V3WRe5Al (space group I4/mmm, no. 139)
functional: r2SCAN meta-GGA
magnetic moment per atom: 0.00 μB/atom

Ba4Cu5Ag (space group P21/m, no. 11)
functional: r2SCAN meta-GGA
magnetic moment per atom: 0.00 μB/atom

Cu2InAlSeS3 (space group P1)
functional: r2SCAN+rVV10
magnetic moment per atom: 0.00 μB/atom

RbLaO(CO3) (space group P-6m2, no. 187)
functional: DFT (PBEsol)
magnetic moment per atom: 0.00 μB/atom

V8Si8As7Te (space group P4mm)
functional: revTPSS
magnetic moment per atom: 0.00 μB/atom

Nb2CoAl3 (space group Pmna, no. 53)
functional: r2SCAN meta-GGA
magnetic moment per atom: 0.00 μB/atom

zinc-blende lanthanum nitride
functional: r2SCAN meta-GGA
magnetic moment per atom: 0.00 μB/atom

Ba4SrH4(CN2)3 (space group C2/m, no. 12)
functional: r2SCAN meta-GGA
magnetic moment per atom: 0.00 μB/atom

MoOsIrB (space group P-3m1, no. 164)
functional: r2SCAN meta-GGA
magnetic moment per atom: 0.00 μB/atom

AgPb4V3O12 (space group P63)
functional: HSE06 hybrid DFT
magnetic moment per atom: 0.00 μB/atom

Mn5CuSb3 (space group P4/nmm, no. 129)
functional: r2SCAN meta-GGA
remark: the magnetic order is undecided
magnetic moment per atom: 0.00 μB/atom

Sn4Se9 (space group C2/m)
functional: r2SCAN+rVV10
magnetic moment per atom: 0.00 μB/atom

1T-PtS2 (space group P-3m1)
functional: r2SCAN+rVV10
magnetic moment per atom: 0.00 μB/atom

Ba3Hf5O13 (space group Pmma, no. 51)
functional: r2SCAN meta-GGA
magnetic moment per atom: 0.00 μB/atom

4H-SrMnO3 (space group P63/mmc)
functional: r2SCAN+U
magnetic moment per atom: 0.00 μB/atom

La3AlN (space group P63/mmc, no. 194)
functional: r2SCAN meta-GGA
magnetic moment per atom: 0.00 μB/atom

ScTiPd2 (space group Fm-3m)
functional: r2SCAN meta-GGA
magnetic moment per atom: 0.00 μB/atom

Ag(S8)2(AsF6) (space group C2/c, no. 15)
functional: r2SCAN+rVV10
magnetic moment per atom: 0.00 μB/atom

Mg9V2O12 (space group C2/m, no. 12)
functional: r2SCAN meta-GGA
magnetic moment per atom: 0.00 μB/atom

Hf2SiAs3 (space group P-4m2)
functional: r2SCAN meta-GGA
magnetic moment per atom: 0.00 μB/atom

Ca3Cu12NiO16 (space group Fmm2, no. 42)
functional: r2SCAN meta-GGA
magnetic moment per atom: 0.00 μB/atom

NaSrTiTaN4 (space group P4/nmm, no. 129)
functional: r2SCAN meta-GGA
magnetic moment per atom: 0.00 μB/atom

K6Li3Al3Sb2As4 (space group C2/c)
functional: r2SCAN+rVV10
magnetic moment per atom: 0.00 μB/atom

Dy4Be3Al3As9 (space group P-3m1)
functional: r2SCAN meta-GGA
remark: 4f moments left out
magnetic moment per atom: 0.00 μB/atom

ScTiCo2Si2 (space group P21/m, no. 11)
functional: r2SCAN meta-GGA
magnetic moment per atom: 0.01 μB/atom

Sc6Hf2N7 (space group P-3m1, no. 164)
functional: r2SCAN meta-GGA
magnetic moment per atom: 0.00 μB/atom

W3MoN6 (space group P21, no. 4)
functional: r2SCAN meta-GGA
magnetic moment per atom: 0.00 μB/atom

ScZrNi (space group P4/mbm, no. 127)
functional: r2SCAN meta-GGA
remark: the magnetic order is undecided
magnetic moment per atom: 0.26 μB/atom

TiRuTe (space group F-43m)
functional: r2SCAN meta-GGA
magnetic moment per atom: 0.00 μB/atom

Pd2InSe (space group Fm-3m, no. 225)
functional: r2SCAN meta-GGA
magnetic moment per atom: 0.00 μB/atom

WMoSe3S (space group P-3m1, no. 164)
functional: HSE06+D3
magnetic moment per atom: 0.00 μB/atom

HgCd3Te4 (space group P-43m)
functional: r2SCAN+rVV10
magnetic moment per atom: 0.00 μB/atom